formula & symmetry & method & density of states within about 0.2 eV of the Fermi level [states/eV per atom] \\
\hline
In-Pb compound In$_2$Pb & Fd$\bar{3}$m, no. 227 & DFT-PBE & 0.504 \\